| Compound | System | Method | Remark | Quadrupole coupling C_Q of ¹⁷O [MHz] |
|---|---|---|---|---|
| amorphous InGaZnO4 (cooled at 3 K/ps) | O atom (bonded to 2 In and 3 Zn; to 2 In and 2 Zn without the defect; 2.77 Å from the defect) at an O vacancy (charge 0; the missing O was bonded to 1 In, 1 Ga and 2 Zn; nearest metals Zn at 1.4 Å, Zn at 1.7 Å, In at 2.3 Å, Ga at 2.7 Å and Ga at 3.1 Å) | LAK on r²SCAN geometries | such values missed their lab check; a learned potential made the glass; includes a lasting rearrangement of the glass | -1.45 |